- VSn3SSe7 (Cm), sheet, 1 layer: HSE06+D3(BJ) highest spin magnetic moment among all atomic sites 1.424 μB
- H4CuBO4Cl (P4/n): PBEsol+SOC highest spin magnetic moment among all atomic sites 0.659 μB, maximum absolute m_orb over all atomic sites 0.120 μB
- MnPtS2O8 (C2/m): PBEsol highest spin magnetic moment among all atomic sites 4.455 μB
- tetragonal SrMoO4, H on the O site, doped with 2.5% hydrogen: LDA (remark: doubtful: differences from other cells or methods may come from unequal k-meshes, smearings or other settings) highest spin magnetic moment among all atomic sites 0.621 μB